First-principles data

Within HSE06 hybrid DFT, CrTe2 [Pnnm] (remark: not the ground state) is found to have a theoretical band gap of 0.00 eV.
ScRhPtSn [I-4m2] (+4.5% biaxial strain in the (110) plane) was studied in WC, where its theoretical band gap equals 0.00 eV.
In the lab, unstrained WC (P-6m2) shows a band gap of 0 eV (a metal, no gap). δ-WC ((11-20)-plane biaxial strain: -0.75%) was studied in HSEsol, where its theoretical band gap equals 0.00 eV.
HfAg₂Rb₂Se₄ [No. 21] (in the unit cell of Rb₂Ag₂HfS₄) was studied in r2SCAN meta-GGA, where its theoretical band gap equals 2.20 eV.
Within r2SCAN meta-GGA, NiZr₆Se₂ [No. 189] is found to have a theoretical band gap of 0.00 eV.
C₄H₈N₁₀O₈ [No. 2] was studied in HSE06+D3(BJ), where its theoretical band gap equals 3.85 eV.
When C (diamond, Fd-3m) is measured, the band gap is 5.45 eV (undoped). Within HSE06 hybrid DFT, C [No. 12] (+0.5% uniaxial strain parallel to [100]) is found to have a theoretical band gap of 4.86 eV.
Experimentally, Sc2O3 (cubic, Ia-3) at ambient pressure has a band gap of 6.0 eV. Within HSE06 hybrid DFT, Sc2O3 [P63mc] (at 12 GPa) is found to have a theoretical band gap of 3.05 eV.
PtTi₃S₈ [No. 164] (in the unit cell of Hf₃PtS₈) was studied in vdW-DF2, where its theoretical band gap equals 0.32 eV.
Within HSE06 hybrid DFT, GaAlZn₄O₇ [No. 194] is found to have a theoretical band gap of 3.04 eV.
Al₃Nb₄ [No. 191] was studied in mBEEF, where its theoretical band gap equals 0.00 eV.
Within HSE06 hybrid DFT, CrAs₂ [No. 34] (under 7.5 GPa) is found to have a theoretical band gap of 0.00 eV.
V3Se4Te2 [P3m1] was studied in HSE06+D3(BJ), where its theoretical band gap equals 0.00 eV.
Within PBEsol+DMFT, BaCaMnZn2As2O2 [I4mm] is found to have a theoretical band gap of 0.68 eV.
LaCsSTe [No. 160] ((0001)-plane biaxial strain: -1.2%) was studied in AM05, where its theoretical band gap equals 1.58 eV.
Within rev-vdW-DF2, α-O (-1% uniaxial strain parallel to [010]) is found to have a theoretical band gap of 1.28 eV.
Within MS-PBEl, PtCoRhV [No. 47] (remark: doubtful) is found to have a theoretical band gap of 0.00 eV.
Within HSE06+D3(BJ), C₂₈H₂₂O₂S₄ [No. 14] (under 3 GPa) is found to have a theoretical band gap of 1.55 eV.
Within HSE06 hybrid DFT, LuScCu2O2Se2 [P4mm] (at 10 GPa) is found to have a theoretical band gap of 2.53 eV.
In the lab, ZnLi2SiS4 (orthorhombic) shows a band gap of 3.9 eV. ZnLi₂SiS₄ [No. 82] was studied in DD-RSH-CAM, where its theoretical band gap equals 5.08 eV.
Within BEEF-vdW, SnCoO₃ [No. 148] (-1% uniaxial strain parallel to [0001]) (remark: doubtful: the gap is so narrow that the bands may be crossed or inverted) is found to have a theoretical band gap of 0.12 eV.
GaAlZn₂Ag₂Se₆ [No. 1] was studied in DD-RSH-CAM+SOC, where its theoretical band gap equals 1.71 eV.
Within HSE06 hybrid DFT, UCu2P2 [P-3m1] (+2.25% biaxial strain in the (10-10) plane) is found to have a theoretical band gap of 0.00 eV.
Within DFT-LDA, U2CoPtSn [Pmc21] is found to have a theoretical band gap of 0.00 eV.